Computed values

According to r²SCAN, PbGa2O5 (Cmcm) has an electron mass (along c) of 0.19 m_e, an electron mass (along b) of 0.26 m_e and an electron mass (along a) of 0.27 m_e.
At the r²SCAN level, RbKZnH4 (Cmcm, no. 63) shows an electron mass (along c) of 0.46 m_e, an electron mass (along b) of 0.51 m_e and an electron mass (along a) of 1.5 m_e.
At the r²SCAN level, Na2TeF6 (P-31m) shows an electron mass (in the ab plane) of 1.3 m_e and an electron mass (along c) of 1.4 m_e.
At the r2SCAN+U level, AlVW2O8 (P2/c, no. 13) shows an electron mass (along b) of 3.0 m_e, an electron mass (at 22° from the normal to the bc plane) of 5.0 m_e and an electron mass (at 2° from [10−1]) of 14 m_e.
At the r²SCAN level, BaSm2PdO5 (P4/mbm, no. 127) shows an electron mass (in the ab plane) of 4.0 m_e and an electron mass (along c) of 2.6 m_e.
At the r2SCAN+U level, MgMn2O4 (Cc) shows an electron mass (at 5° from c) of 1.5 m_e, an electron mass (along b) of 2.6 m_e and an electron mass (at 5° from the normal to the bc plane) of 6.1 m_e.
At the r2SCAN+U+rVV10 level, CoICl (Pna21) shows an electron mass (along c) of 2.4 m_e, an electron mass (along b) of 9.9 m_e and an electron mass (along a) of 30 m_e.
According to r2SCAN+rVV10, Cs3Ca2US6 (C2/m, no. 12) has an electron mass (at 15° from [10−1]) of 3.7 m_e, an electron mass (along b) of 8.5 m_e and an electron mass (at 6° from [101]) of 12 m_e.
At the r²SCAN level, BaAgAuS2 (Cmme, no. 67) shows an electron mass (along b) of 0.25 m_e, an electron mass (along c) of 1.2 m_e and an electron mass (along a) of 1.3 m_e.
At the r2SCAN+U level, U2O2Cl4F (Cmmm, no. 65) shows an electron mass (along b) of 1.5 m_e and an electron mass (along a) of 3.4 m_e.
According to r²SCAN, Bi2ClF5 (Immm) has an electron mass (along c) of 0.24 m_e, an electron mass (along a) of 0.52 m_e and an electron mass (along b) of 3.3 m_e.
At the r2SCAN+rVV10 level, MgHgZn2Se4 (I-42m) shows an electron mass (in the ab plane) of 0.14 m_e and an electron mass (along c) of 0.15 m_e.
At the r²SCAN level, chalcopyrite ZnGeP2 shows an electron mass (in the ab plane) of 0.48 m_e and an electron mass (along c) of 0.32 m_e.
At the r2SCAN+rVV10 level, RhPCl2 (P3m1) shows an electron mass (in the ab plane) of 0.61 m_e and an electron mass (along c) of 0.97 m_e.
At the r2SCAN+U+rVV10 level, Mn2Sb3O6Cl (P2/c, no. 13) shows an electron mass (at 5° from the normal to the bc plane) of 0.40 m_e, an electron mass (at 5° from c) of 1.4 m_e and an electron mass (along b) of 1.9 m_e.
According to r2SCAN+rVV10, ordered ZnI0.5Cl1.5 (Pmm2, no. 25) has an electron mass (along b) of 0.33 m_e, an electron mass (along a) of 0.39 m_e and an electron mass (along c) of 0.40 m_e.
According to r²SCAN, Na2Ba4Mo2O11 (Amm2, no. 38) has an electron mass (along a) of 2.1 m_e, an electron mass (along c) of 2.2 m_e and an electron mass (along b) of 2.8 m_e.
At the r2SCAN+rVV10 level, Rb3CeSc2S6 (C2/m, no. 12) shows an electron mass (along b) of 0.74 m_e, an electron mass (at 12° from the normal to the bc plane) of 0.78 m_e and an electron mass (at 12° from c) of 0.96 m_e.
At the r²SCAN level, RbSeF5 (Pnma, no. 62) shows an electron mass (along a) of 0.95 m_e, an electron mass (along b) of 1.3 m_e and an electron mass (along c) of 1.9 m_e.
At the r2SCAN+rVV10 level, Rb2AgAlAs2 (Ibam, no. 72) shows an electron mass (along c) of 0.14 m_e, an electron mass (along a) of 0.18 m_e and an electron mass (along b) of 0.18 m_e.
According to r²SCAN, AgCu(BF4)2 (P-3m1, no. 164) has an electron mass (in the ab plane) of 0.69 m_e and an electron mass (along c) of 0.71 m_e.
According to r2SCAN+rVV10, C3H6ClN3O4 (Cmc21) has an electron mass (along a) of 3.9 m_e, an electron mass (along c) of 5.7 m_e and an electron mass (along b) of 6.7 m_e.
At the r2SCAN+rVV10 level, Fr2NpCl6 (P-3m1) shows an electron mass (in the ab plane) of 9.1 m_e.
According to r2SCAN+rVV10, Fr2H2Po (C2/c, no. 15) has an electron mass (at 18° from c) of 0.82 m_e, an electron mass (at 18° from the normal to the bc plane) of 1.7 m_e and an electron mass (along b) of 1.7 m_e.